Computed values

InGaSe2 (R3m), +2% (0001) biaxial strain by PBE+D3(BJ) => lattice constant a 3.971 Å, unit cell dimension c 23.99 Å, D_calc 5.207 g/cm3, average nearest-neighbor distance 2.586 Å, shortest In–neighbor distance in the first coordination shell 2.620 Å, maximum distance from In to its first-shell neighbors 2.643 Å
TiPdSi4 (R-3m) by PBE => volume per atom 16.2 Å³/atom
In3AlGa2N6 (P31m), +1.5% strain applied along the [0001] axis by PBEsol => volume per atom 13.3 Å³/atom
WVC2 (Pmm2) by LDA => D(E) averaged from about 0.2 eV below to about 0.2 eV above EF 0.716 states/eV per atom, mean Fermi velocity ⟨vF⟩ 3.066 10⁵ m/s